crystal; case; method; remark; areal density of Zr(film)–Ti(electrode) contacts [per nm²]; shortest Zr(film)–Ti(electrode) distance [Å]; average Zr–Ti contact length (Zr in the film, Ti in the electrode) [Å]
a shorted capacitor of polar (Pca21) Hf0.5Zr0.5O2 (001) between Ti-ended TiN(111) electrodes; 8 cation planes thick, ordered alloy, rock-salt TiN strained to fit the film, abrupt single-domain model, polarization counted from cubic fluorite, with Al in place of the metal of the electrode's first plane at its top interface, polarized away from the top interface, at the interface that the polarization points toward; r²SCAN+rVV10; "not checked against measurements; the film became distorted at an interface; the film reconstructed here"; 13.9; 2.91; 3.36